Calculated properties

α-cristobalite SiO2(101) with a single-silanol density of 4.9 nm⁻², band of the O-H stretch of OH bonded to Si (2 modes per cell) at the reacting site before the step O-H* + Mo(NtBu)2(NMe2)2 → O-Mo(NtBu)2(NMe2)* + HNMe2, 1.6 nm² supercell by rev-vdW-DF2 (remark: not checked against measurements) → IIR per cell (E ⊥ surface) 5.0 km/mol
clean Si(111)-2×2 with adatoms, band of the antisymmetric Sn-H stretch of SnH3 bonded to Si (2 modes per cell) at the reacting site after the step SnH4(g) → SnH3* + H* (at an adatom and the nearest rest atom (bare Si and bare Si)), 1.5 nm² supercell by rev-vdW-DF2 (remark: not checked against measurements; the product may have lower forms) → IIR per cell (E ⊥ surface) 0.3 km/mol
β-Si3N4(0001) (NH2: 6.0 nm⁻², NH: 6.0 nm⁻²), band of the antisymmetric deformation of SiH3 bonded to N (2 modes per cell) at the reacting site after the step N-H* + SiH3(NiPr2) → N-SiH3* + HNiPr2, 1.5 nm² supercell by rev-vdW-DF2 (remark: not checked against measurements; the product may have lower forms) → IIR per cell (E ⊥ surface) 92 km/mol